Calculated properties

As measured, B (amorphous) has a smallest direct gap of 1.38 eV (film, from spectral dependence of imaginary permittivity, optical constants). PBEsol gives α-B (R-3m) (+1.2% biaxial strain in the (0001) plane) a computed Eg^dir of 1.910 eV.

r2SCAN gives AlGa2Ir3 (P4/mmm, no. 123) a density of states within about 0.2 eV of the Fermi energy of 0.340 states/eV per atom, a shear modulus (VRH average) of 75.38 GPa, a Young's modulus (Voigt–Reuss–Hill average) of 205.2 GPa, a C11 of 328.9 GPa, a C12 of 201.8 GPa and a C13 of 209.8 GPa.

PBEsol gives PtTe5 (P2/m) a lowest zone-center optical phonon frequency (negative if imaginary) of 54.73 cm^-1.

PBE0 gives Mg3ZnTe4 (P-43m) a computed Eg^dir of 3.369 eV.